Relaxed structures from a DFT study of interstitial O near the interface of SiO2 on GaN(1-100)

They can include metastable forms and reference structures, such as a clean host or a free molecule. Learned potentials proposed many of the starting structures, and made any amorphous part.

A periodic cell (Ga80H4N80O71Si35), relaxed in r2SCAN:
270
Lattice="12.7344 0 0 0 10.3688 0 -0.7418 0.9081 25.2844" pbc="T T T"
N 10.893 4.688 0.434
Ga 10.911 2.714 0.598
N 4.574 4.835 0.633
Ga 10.936 7.918 0.644
Ga 1.398 8.031 0.629
N 10.862 9.872 0.634
N 1.476 10.02 0.606
Ga 1.409 2.785 0.682
N 7.712 4.598 0.709
N 1.399 4.738 0.671
Ga 7.749 8.005 0.684
Ga 4.601 2.878 0.803
Ga 4.556 8.058 0.812
N 4.63 10.011 0.825
Ga 7.742 2.686 0.948
N 7.708 9.974 0.897
Ga 12.527 0.225 1.492
Ga 12.485 5.411 1.477
N 12.519 2.175 1.573
Ga 9.338 5.351 1.554
Ga 2.97 5.471 1.599
N 9.347 7.298 1.625
N 12.547 7.362 1.591
Ga 9.358 0.197 1.716
Ga 2.996 0.276 1.694
N 9.414 2.141 1.729
N 2.988 2.226 1.68
Ga 6.173 5.42 1.656
N 2.929 7.412 1.682
N 6.17 7.363 1.678
Ga 6.159 0.258 1.832
N 6.12 2.196 1.83
Ga 12.517 2.812 3.413
N 2.976 4.801 3.437
N 9.352 4.762 3.423
N 12.51 4.773 3.352
Ga 12.532 7.997 3.423
N 12.533 9.96 3.37
Ga 2.973 2.846 3.501
Ga 9.379 2.81 3.522
N 6.158 4.792 3.493
Ga 2.949 8.017 3.506
Ga 6.168 7.992 3.514
Ga 9.355 7.96 3.46
N 9.358 9.917 3.519
N 2.974 9.973 3.499
Ga 6.157 2.844 3.604
N 6.157 9.94 3.603
Ga 1.356 5.419 4.339
Ga 10.95 5.408 4.347
Ga 1.358 0.24 4.365
Ga 7.777 0.219 4.446
Ga 10.968 0.213 4.375
N 1.363 2.195 4.375
N 7.781 2.177 4.445
N 10.969 2.169 4.41
Ga 4.555 5.434 4.399
Ga 7.773 5.412 4.391
N 1.359 7.37 4.405
N 4.553 7.378 4.414
N 7.767 7.356 4.413
N 10.959 7.357 4.384
Ga 4.55 0.241 4.451
N 4.545 2.194 4.453
Ga 1.368 2.827 6.214
Ga 10.947 2.821 6.234
N 1.369 4.782 6.19
N 4.571 4.787 6.235
N 7.766 4.776 6.231
N 10.941 4.775 6.199
Ga 1.375 8.009 6.238
Ga 7.76 8.002 6.247
Ga 10.955 7.999 6.224
N 1.372 9.964 6.205
N 10.953 9.953 6.216
Ga 4.562 2.835 6.268
Ga 7.772 2.823 6.268
Ga 4.563 8.011 6.252
N 4.556 9.96 6.264
N 7.762 9.953 6.267
N 2.959 2.188 7.136
Ga 2.961 5.423 7.126
Ga 12.522 5.417 7.144
N 9.361 7.362 7.141
Ga -0.204 10.596 7.147
Ga 2.956 10.604 7.146
Ga 9.364 10.598 7.147
N -0.209 2.183 7.151
N 6.169 2.188 7.164
N 9.362 2.184 7.179
Ga 6.173 5.42 7.154
Ga 9.36 5.412 7.15
N -0.198 7.368 7.183
N 2.968 7.374 7.165
N 6.157 7.37 7.168
Ga 6.157 10.6 7.157
Ga -0.218 2.83 8.977
Ga 2.972 2.83 8.957
Ga 6.175 2.835 8.992
Ga 9.347 2.827 9.018
N -0.217 4.786 8.991
N 2.971 4.783 8.957
N 6.181 4.788 8.997
N 9.354 4.775 8.993
Ga -0.183 8.002 9.032
Ga 2.981 8.018 9.007
Ga 6.153 8.009 9.009
Ga 9.359 8.01 8.965
N -0.207 9.952 8.978
N 2.966 9.963 8.971
N 6.148 9.958 8.978
N 9.345 9.965 8.976
N 1.38 2.165 9.841
N 4.574 2.18 9.864
N 10.939 2.19 9.931
Ga 1.387 5.438 9.894
Ga 4.564 5.434 9.875
Ga 7.78 5.4 9.945
N 7.772 7.354 9.879
N 10.93 7.359 9.908
Ga 1.384 10.577 9.904
Ga 4.554 10.589 9.898
Ga 7.737 10.616 9.872
Ga 10.94 10.605 9.885
N 7.748 2.205 9.956
Ga 10.927 5.405 9.95
N 1.434 7.386 9.988
N 4.555 7.385 9.971
Ga 1.399 2.821 11.629
Ga 4.566 2.845 11.663
N 1.405 4.774 11.693
N 4.568 4.802 11.682
Ga 7.776 8.022 11.672
Ga 10.904 8.021 11.72
N 1.403 9.943 11.728
N 4.531 9.956 11.718
N 7.711 9.967 11.669
N 10.914 9.957 11.699
Ga 7.723 2.838 11.817
Ga 10.945 2.811 11.777
N 7.803 4.782 11.815
N 10.889 4.757 11.799
Ga 4.573 8.021 11.837
Ga 1.495 8.027 11.882
N -0.183 7.253 12.414
N 2.976 2.221 12.531
N -0.153 2.081 12.598
N 9.338 2.14 12.649
N 6.236 7.33 12.62
Ga 9.308 10.582 12.586
N 6.103 2.144 12.727
Ga -0.192 5.261 12.681
Ga 2.985 5.405 12.667
Ga 6.152 5.377 12.652
N 9.338 7.423 12.717
Ga -0.214 10.48 12.654
Ga 6.129 10.546 12.665
Ga 2.967 10.615 12.711
Ga 9.364 5.431 12.855
N 3.075 7.376 13.09
H 9.366 2.408 13.635
O -0.148 6.976 13.88
Si 0.056 2.685 14.232
Si 2.918 2.862 14.175
O -0.191 4.255 14.209
O 6.007 4.425 14.192
O 2.902 4.454 14.184
O -0.339 9.548 14.23
O 6.036 9.536 14.187
O 9.088 9.801 14.187
H 2.848 10.259 14.178
Si 5.783 2.85 14.333
Si 6.303 7.962 14.267
Si 9.149 8.21 14.316
O 9.503 5.068 14.646
O 1.538 2.266 14.779
O 4.303 2.356 14.832
O 5.122 7.079 14.947
Si 3.553 7.529 14.905
O 7.755 7.607 14.914
Si 12.011 8.164 14.904
O 11.694 1.854 15.081
O 10.447 7.861 15.189
O 6.737 2.2 15.428
O 3.674 8.976 15.687
O 2.684 6.577 15.891
Si 9.452 4.721 16.219
O 0.008 7.689 16.217
Si 11.419 2.257 16.619
O 10.491 3.548 16.614
O 8.003 4.132 16.607
Si 7.297 2.717 16.849
O 8.205 1.446 17.199
O 0.103 2.608 17.3
O 9.752 5.883 17.314
Si 3.844 9.252 17.295
O 10.762 1.02 17.412
Si 2.706 6.546 17.538
O 2.685 10.347 17.606
Si 0.02 7.798 17.815
O 6.261 2.994 18.041
O 3.629 7.797 17.978
O 0.216 9.387 18.044
O 3.377 5.207 18.144
O 5.203 9.744 18.058
Si 9.353 1.013 18.205
O 1.238 6.788 18.189
O 11.418 7.389 18.584
O 9.091 9.908 18.734
Si 1.473 10.167 18.665
Si 10.081 6.505 18.765
Si 0.451 2.619 18.877
O 1.534 3.742 19.151
O 8.826 7.408 19.244
O 1.043 1.191 19.313
O 4.053 2.847 19.257
Si 3.067 4.123 19.316
O 9.373 2.125 19.385
Si 5.644 2.621 19.477
Si 5.621 9.919 19.645
O 11.873 2.975 19.721
Si 8.554 8.875 19.844
O 1.976 9.16 19.781
O 5.986 1.103 19.863
O 10.389 5.494 20.006
O 6.952 9.07 20.041
Si 10.588 2.332 20.438
O 6.24 3.501 20.707
O 4.401 9.584 20.676
O 3.234 4.687 20.811
O 11.001 0.858 20.923
O 3.316 7.249 20.892
Si 2.995 8.81 20.944
O 8.156 5.239 21.24
O 9.448 9.095 21.197
O 5.522 5.94 21.259
Si 9.748 4.973 21.402
O 10.071 3.387 21.542
Si 3.918 5.931 21.534
Si 6.641 4.803 21.568
O 12.089 8.934 21.798
Si 10.754 9.877 21.782
O 2.101 9.093 22.248
O 10.361 5.675 22.76
Si 0.597 9.242 22.832
O 3.494 5.82 23.105
O 0.328 10.833 23.137
O 6.598 4.661 23.191
O 10.541 10.421 23.284
O 2.643 0.899 23.841
O 8.225 11.031 23.814
O 8.265 6.543 23.93
O 5.442 11.077 23.885
Si 9.871 6.428 24.12
O 5.636 6.841 24.165
O 0.527 8.381 24.193
Si 9.76 1.022 24.274
Si 1.106 1.274 24.266
Si 6.878 5.834 24.264
O 10.107 2.587 24.368
O 0.785 2.836 24.364
Si 4.042 6.633 24.379
O 10.414 7.902 24.359
Si 6.879 1.165 24.54
Si 4.044 1.305 24.5
O 4.095 2.9 24.544
O 3.473 8.111 24.529
H 7.088 8.72 24.462
O 6.994 2.737 24.664
H 0.686 5.994 24.993

A periodic cell (Ga80H4N80O71Si35), relaxed in r2SCAN:
270
Lattice="12.7344 0 0 0 10.3688 0 -0.7418 0.9081 25.2844" pbc="T T T"
N 10.881 4.703 0.437
Ga 10.902 2.731 0.602
N 4.567 4.853 0.625
Ga 10.93 7.934 0.638
Ga 1.394 8.045 0.613
N 10.852 9.889 0.64
N 1.467 10.034 0.594
Ga 1.402 2.798 0.67
N 7.699 4.628 0.716
N 1.391 4.753 0.663
Ga 7.74 8.023 0.69
Ga 4.593 2.894 0.793
Ga 4.546 8.072 0.801
N 4.623 10.025 0.82
Ga 7.732 2.71 0.942
N 7.699 9.989 0.899
Ga 12.522 0.242 1.488
Ga 12.479 5.429 1.472
N 12.514 2.192 1.57
Ga 9.33 5.372 1.558
Ga 2.962 5.488 1.592
N 9.342 7.319 1.625
N 12.544 7.38 1.583
Ga 9.348 0.217 1.718
Ga 2.987 0.293 1.685
N 2.981 2.244 1.673
N 9.402 2.163 1.729
Ga 6.157 5.441 1.659
N 2.921 7.429 1.676
N 6.157 7.383 1.678
Ga 6.149 0.278 1.829
N 6.111 2.217 1.825
N 12.506 4.796 3.348
Ga 12.514 2.834 3.409
N 2.971 4.822 3.431
N 9.346 4.785 3.425
Ga 12.531 8.018 3.417
N 12.53 9.982 3.368
Ga 9.372 2.833 3.521
Ga 2.968 2.867 3.494
N 6.15 4.815 3.495
Ga 2.943 8.039 3.5
Ga 6.159 8.015 3.515
Ga 9.351 7.984 3.461
N 9.353 9.94 3.522
N 2.969 9.996 3.493
Ga 6.15 2.866 3.6
N 6.151 9.963 3.603
Ga 1.353 5.443 4.335
Ga 10.947 5.433 4.343
Ga 7.771 0.243 4.447
Ga 10.966 0.237 4.372
Ga 1.355 0.264 4.362
Ga 4.543 0.264 4.45
N 1.36 2.219 4.373
N 7.774 2.202 4.444
N 10.965 2.193 4.407
Ga 7.766 5.437 4.389
Ga 4.546 5.458 4.399
N 1.356 7.394 4.405
N 4.543 7.403 4.419
N 7.761 7.381 4.413
N 10.958 7.382 4.381
N 4.538 2.218 4.451
Ga 10.944 2.848 6.231
Ga 1.369 2.854 6.211
N 1.368 4.809 6.187
N 4.564 4.814 6.235
N 7.762 4.803 6.229
N 10.939 4.803 6.195
Ga 1.376 8.037 6.239
Ga 7.756 8.029 6.248
Ga 10.957 8.027 6.222
N 1.375 9.992 6.204
N 10.954 9.981 6.215
Ga 4.558 2.861 6.267
Ga 7.768 2.85 6.266
Ga 4.553 8.037 6.258
N 4.553 9.987 6.265
N 7.76 9.98 6.269
Ga -0.201 0.258 7.143
Ga 9.365 0.258 7.146
N -0.21 2.212 7.147
N 2.957 2.216 7.14
Ga 9.357 5.441 7.145
Ga 12.521 5.447 7.137
Ga 2.957 5.452 7.13
N 9.363 7.392 7.138
Ga 2.957 0.262 7.15
Ga 6.155 0.259 7.159
N 6.165 2.216 7.164
N 9.359 2.213 7.176
Ga 6.168 5.448 7.15
N -0.195 7.398 7.185
N 2.96 7.404 7.188
N 6.15 7.398 7.166
Ga -0.216 2.861 8.97
Ga 2.974 2.86 8.962
Ga 6.172 2.864 8.993
Ga 9.345 2.859 9.014
N -0.217 4.817 8.981
N 2.966 4.816 8.962
N 6.178 4.817 8.992
N 9.353 4.807 8.988
Ga -0.174 8.041 9.031
Ga 2.972 8.048 9.04
Ga 6.146 8.039 9.007
Ga 9.364 8.042 8.962
N -0.196 9.99 8.976
N 2.973 9.993 8.976
N 6.152 9.988 8.982
N 9.354 9.997 8.978
N 1.379 2.204 9.846
N 4.575 2.207 9.87
N 10.94 2.23 9.928
Ga 7.776 5.432 9.938
Ga 10.929 5.438 9.937
Ga 1.379 5.477 9.89
Ga 4.565 5.464 9.874
N 7.77 7.385 9.857
N 10.947 7.391 9.9
Ga 1.396 10.61 9.909
Ga 4.56 10.615 9.91
Ga 10.95 10.642 9.885
Ga 7.743 10.651 9.873
N 7.747 2.238 9.956
N 1.414 7.422 10.04
N 4.555 7.415 9.987
Ga 1.394 2.897 11.624
Ga 7.78 8.064 11.642
Ga 4.568 2.868 11.672
N 4.574 4.825 11.675
N 1.372 4.858 11.699
Ga 10.942 8.043 11.701
N 1.416 9.963 11.726
N 4.547 9.983 11.733
N 7.731 10.01 11.673
N 10.954 9.99 11.698
Ga 7.722 2.865 11.821
Ga 10.95 2.882 11.764
N 7.798 4.807 11.804
N 10.904 4.828 11.794
Ga 4.583 8.047 11.863
Ga 1.43 8.042 11.955
N 2.961 2.251 12.52
N -0.15 2.178 12.588
N 9.352 2.182 12.64
Ga 2.99 5.436 12.643
N 6.266 7.366 12.618
N 9.336 7.457 12.635
Ga -0.18 10.588 12.635
Ga 9.339 10.62 12.58
N 6.107 2.171 12.748
Ga -0.205 5.403 12.718
Ga 6.155 5.411 12.651
Ga 2.973 10.637 12.72
Ga 6.146 10.575 12.678
Ga 9.352 5.474 12.829
N -0.252 7.371 12.755
N 3.111 7.37 13.127
H 9.388 2.447 13.627
O 2.882 4.478 14.148
Si 0.036 2.787 14.226
Si 2.898 2.891 14.162
O -0.205 4.366 14.217
O 5.989 4.457 14.188
Si 9.265 8.224 14.24
O 6.112 9.568 14.204
O -0.136 9.653 14.207
O 9.195 9.82 14.183
H 2.899 10.296 14.195
Si 6.401 7.995 14.268
Si 5.765 2.886 14.352
Si 12.207 8.116 14.35
O 9.437 5.127 14.63
O 1.506 2.333 14.778
O 4.278 2.389 14.827
Si 3.65 7.437 14.927
O 7.876 7.649 14.889
O 10.697 7.828 14.873
O 11.651 1.933 15.022
O 5.248 7.094 14.961
O 0.488 7.265 15.33
O 6.68 2.259 15.491
O 3.673 8.884 15.697
O 2.946 6.388 15.944
Si 9.38 4.772 16.203
O -0.392 6.649 16.332
Si 11.33 2.287 16.564
O 10.332 3.518 16.552
O 7.914 4.232 16.625
Si 7.274 2.784 16.896
O 8.204 1.516 17.206
O -0.028 2.746 17.259
O 9.764 5.902 17.311
Si 3.895 9.147 17.295
O 10.736 1.009 17.355
Si 2.89 6.372 17.576
O 0.395 8.946 17.559
O 2.74 10.234 17.638
Si 0.081 7.366 17.746
O 3.714 7.697 18.017
O 5.274 9.674 17.987
Si 9.349 1.044 18.198
O 6.3 3.014 18.154
O 3.521 5.035 18.231
O 1.392 6.523 18.176
Si 1.377 9.897 18.438
O 11.558 7.193 18.719
Si 0.409 2.454 18.783
Si 10.116 6.452 18.79
O 9.028 9.966 18.779
O 0.687 0.875 18.943
O 1.684 3.345 19.065
O 8.921 7.436 19.239
O 9.449 2.18 19.35
Si 3.112 3.951 19.379
O 4.152 2.731 19.469
Si 5.744 2.525 19.582
Si 5.625 9.829 19.591
O 1.79 8.989 19.688
O 11.982 2.904 19.8
O 6.085 0.982 19.852
Si 8.543 8.87 19.856
O 10.322 5.393 20.004
O 6.923 8.942 20.032
Si 10.63 2.322 20.451
O 4.291 9.538 20.495
O 3.063 4.626 20.843
Si 2.899 8.743 20.819
O 10.96 0.826 20.924
O 6.353 3.335 20.85
O 3.293 7.195 20.871
O 5.437 5.759 21.213
O 9.402 9.094 21.232
O 8.125 5.214 21.29
Si 9.716 4.926 21.429
Si 3.838 5.852 21.522
O 10.084 3.351 21.57
Si 6.624 4.724 21.618
O 12.052 8.921 21.81
Si 10.721 9.865 21.803
O 2.066 9.101 22.149
O 10.339 5.66 22.768
Si 0.588 9.25 22.801
O 3.465 5.812 23.109
O 0.327 10.843 23.11
O 6.567 4.674 23.241
O 10.538 10.428 23.303
O 2.638 0.897 23.831
O 8.218 11.041 23.816
O 8.253 6.568 23.932
O 5.436 11.089 23.883
Si 9.858 6.435 24.12
O 5.617 6.869 24.146
Si 1.099 1.28 24.249
O 0.552 8.401 24.172
Si 9.751 1.037 24.28
Si 6.862 5.871 24.276
O 10.096 2.602 24.373
O 0.781 2.843 24.354
Si 4.024 6.648 24.364
O 10.415 7.906 24.356
Si 6.872 1.175 24.541
Si 4.036 1.314 24.493
O 4.082 2.91 24.536
O 3.452 8.124 24.518
H 7.078 8.733 24.468
O 6.992 2.746 24.667
H 0.679 6.011 24.985

A periodic cell (Ga80H4N80O71Si35, charge +2), relaxed in r2SCAN:
270
Lattice="12.7344 0 0 0 10.3688 0 -0.7418 0.9081 25.2844" pbc="T T T"
N 10.902 4.725 0.406
Ga 10.919 2.754 0.577
Ga 10.955 7.964 0.641
Ga 1.399 8.068 0.63
N 10.865 9.913 0.65
N 1.48 10.055 0.61
Ga 1.415 2.821 0.674
N 7.722 4.636 0.704
N 1.41 4.773 0.666
N 4.594 4.872 0.667
Ga 7.744 8.049 0.734
Ga 4.604 2.913 0.8
Ga 4.55 8.099 0.825
N 4.634 10.044 0.835
Ga 7.744 2.725 0.93
N 7.709 10.005 0.905
Ga 12.535 0.263 1.488
Ga 9.354 5.376 1.529
Ga 12.491 5.444 1.454
N 12.521 2.211 1.567
Ga 2.974 5.504 1.6
N 9.353 7.33 1.613
N 12.551 7.394 1.597
Ga 9.366 0.238 1.713
Ga 2.996 0.31 1.691
N 9.416 2.177 1.717
N 2.994 2.258 1.68
Ga 6.188 5.445 1.666
N 2.928 7.444 1.689
N 6.174 7.394 1.69
Ga 6.157 0.296 1.835
N 6.129 2.228 1.831
N 12.509 4.803 3.339
Ga 12.516 2.844 3.402
N 2.975 4.828 3.438
N 9.354 4.793 3.408
Ga 12.533 8.028 3.418
N 12.533 9.991 3.371
Ga 9.378 2.843 3.51
Ga 2.971 2.876 3.496
N 6.163 4.819 3.503
Ga 2.943 8.048 3.506
Ga 6.164 8.025 3.529
Ga 9.356 7.995 3.456
N 9.355 9.947 3.52
N 2.973 10.003 3.502
Ga 6.159 2.874 3.606
N 6.158 9.969 3.611
Ga 1.352 5.445 4.326
Ga 10.951 5.433 4.328
Ga 10.971 0.244 4.367
Ga 1.356 0.27 4.36
Ga 4.545 0.27 4.449
Ga 7.78 0.25 4.445
N 1.361 2.221 4.37
N 4.545 2.219 4.449
N 7.784 2.203 4.442
N 10.967 2.196 4.399
Ga 7.782 5.437 4.383
Ga 4.552 5.458 4.393
N 1.355 7.395 4.402
N 4.548 7.403 4.413
N 7.773 7.382 4.406
N 10.954 7.382 4.37
Ga 10.936 2.844 6.224
Ga 1.359 2.85 6.205
N 1.359 4.802 6.179
N 4.562 4.806 6.229
N 7.768 4.796 6.221
N 10.93 4.795 6.18
Ga 1.363 8.031 6.228
Ga 7.766 8.024 6.245
Ga 10.942 8.023 6.209
N 1.366 9.985 6.204
N 10.946 9.975 6.211
Ga 7.772 2.846 6.266
Ga 4.556 2.857 6.266
Ga 4.551 8.031 6.25
N 4.55 9.979 6.268
N 7.762 9.973 6.27
N 2.95 2.203 7.13
N 12.516 2.2 7.139
Ga 2.949 5.44 7.11
Ga 6.172 5.435 7.132
Ga 9.359 5.431 7.145
Ga 12.508 5.434 7.119
N 6.157 7.385 7.136
N 9.364 7.382 7.144
Ga -0.21 10.619 7.138
Ga 2.945 10.623 7.14
Ga 6.155 10.623 7.147
N 6.164 2.204 7.153
N 9.358 2.202 7.176
N 2.952 7.391 7.158
N 12.518 7.384 7.155
Ga 9.366 10.619 7.151
N 2.95 4.796 8.944
Ga -0.242 2.839 8.966
Ga 2.956 2.844 8.954
Ga 6.172 2.846 8.985
Ga 9.339 2.84 9.02
N -0.247 4.789 8.957
N 6.179 4.794 8.967
N 9.348 4.788 8.984
Ga -0.219 8.02 8.993
Ga 2.95 8.024 9.002
Ga 6.161 8.019 8.969
Ga 9.366 8.021 8.981
N -0.216 9.97 8.971
N 2.953 9.97 8.973
N 6.149 9.969 8.973
N 9.351 9.976 8.981
N 1.361 2.175 9.833
N 4.561 2.184 9.847
Ga 4.565 5.432 9.834
N 10.929 2.201 9.938
Ga 1.347 5.441 9.85
Ga 7.769 5.408 9.931
Ga 10.918 5.415 9.946
N 1.361 7.389 9.95
N 4.559 7.385 9.897
N 7.761 7.362 9.851
N 10.946 7.369 9.934
Ga 1.37 10.592 9.901
Ga 4.549 10.604 9.873
Ga 7.742 10.629 9.875
Ga 10.942 10.613 9.906
N 7.737 2.213 9.95
Ga 1.345 2.841 11.623
N 4.575 4.78 11.634
Ga 7.783 8.028 11.645
Ga 4.564 2.827 11.657
N 1.319 4.795 11.652
Ga 4.624 8.037 11.728
N 1.382 9.947 11.738
N 10.949 9.947 11.714
N 4.542 9.968 11.707
N 7.727 9.975 11.671
Ga 7.712 2.841 11.82
Ga 10.931 2.85 11.782
N 7.781 4.78 11.787
N 10.892 4.795 11.797
Ga 1.324 8.011 11.82
Ga 10.952 7.996 11.769
N 2.939 2.236 12.519
Ga 2.961 5.342 12.53
N -0.177 2.14 12.621
N 9.332 2.146 12.645
Ga 6.141 5.38 12.643
N 3 7.315 12.636
N 6.233 7.341 12.599
N 9.327 7.409 12.643
Ga 9.331 10.583 12.598
N 6.087 2.146 12.73
Ga -0.22 5.37 12.732
Ga -0.215 10.544 12.701
Ga 2.961 10.62 12.678
Ga 6.147 10.56 12.667
Ga 9.332 5.427 12.836
N -0.223 7.323 12.874
H 9.359 2.422 13.631
O 2.84 7.826 13.973
O 2.858 4.529 14.116
Si 2.881 2.931 14.162
O -0.212 4.351 14.235
O 5.999 4.425 14.177
Si 6.395 7.983 14.249
O 6.091 9.55 14.179
O 9.213 9.767 14.19
H 3.019 10.248 14.183
Si 0.02 2.769 14.258
Si 5.758 2.857 14.347
Si 9.261 8.17 14.256
O -0.191 9.61 14.265
Si 12.214 8.062 14.523
O 9.385 4.983 14.604
O 1.509 2.343 14.78
O 4.253 2.42 14.817
O 7.855 7.611 14.867
O 10.658 7.718 14.911
O 5.275 7.085 14.989
O 11.666 1.92 15.085
Si 3.777 7.537 15.336
O 6.64 2.146 15.456
O 0.231 7.403 15.791
O 3.892 8.984 16.04
Si 9.318 4.679 16.194
O 3.078 6.413 16.22
Si 11.374 2.288 16.637
O 10.376 3.528 16.608
O 7.871 4.09 16.604
Si 7.268 2.628 16.867
O 8.3 1.426 17.081
O 9.591 5.881 17.237
O 0.036 2.73 17.311
Si 0.131 7.606 17.421
O 10.802 1.016 17.453
O 0.481 9.172 17.635
Si 3.956 9.25 17.639
Si 2.833 6.462 17.829
O 2.835 10.379 17.923
O 1.245 6.616 18.071
Si 9.364 1.063 18.206
O 6.317 2.741 18.151
O 11.467 7.319 18.158
O 3.626 7.798 18.307
O 5.361 9.697 18.288
O 3.46 5.159 18.519
Si 10.107 6.562 18.607
Si 1.419 10.018 18.634
Si 0.398 2.522 18.875
O 8.981 10.05 18.873
O 8.93 7.537 19.129
O 0.706 0.971 19.167
O 1.651 3.43 19.2
O 9.386 2.254 19.308
O 4.166 2.746 19.476
Si 3.106 3.946 19.541
Si 5.752 2.505 19.639
O 11.904 2.998 19.789
O 10.418 5.626 19.92
Si 8.577 8.894 19.909
O 1.783 9.051 19.852
Si 5.673 9.835 19.894
O 6.032 1.014 20.179
O 6.99 8.962 20.268
Si 10.546 2.427 20.431
O 4.335 9.429 20.74
O 6.407 3.483 20.756
O 3.142 7.109 20.949
O 10.859 0.946 20.98
Si 2.891 8.695 20.954
O 3.129 4.501 21.052
O 8.134 5.432 21.169
O 9.492 9.061 21.247
Si 9.729 5.122 21.306
O 5.418 5.855 21.27
O 10.002 3.529 21.477
Si 6.671 4.855 21.551
Si 3.823 5.829 21.611
O 12.092 9.002 21.787
Si 10.748 9.928 21.801
O 2.092 9.073 22.295
O 10.332 5.79 22.698
Si 0.585 9.272 22.837
O 0.335 10.868 23.138
O 6.698 4.729 23.183
O 3.476 5.805 23.202
O 10.56 10.428 23.328
O 2.649 0.926 23.849
O 8.229 11.041 23.83
O 5.445 11.087 23.893
O 8.271 6.674 23.972
Si 9.881 6.496 24.085
O 5.644 6.891 24.168
O 0.498 8.414 24.206
Si 9.766 1.049 24.279
Si 1.112 1.309 24.261
Si 6.904 5.903 24.259
O 10.103 2.615 24.359
O 0.794 2.871 24.365
Si 4.053 6.669 24.411
O 10.456 7.949 24.37
Si 6.878 1.191 24.534
Si 4.05 1.33 24.499
H 7.081 8.753 24.49
O 4.118 2.925 24.553
O 3.478 8.144 24.552
O 6.987 2.764 24.654
H 0.704 6.025 24.985
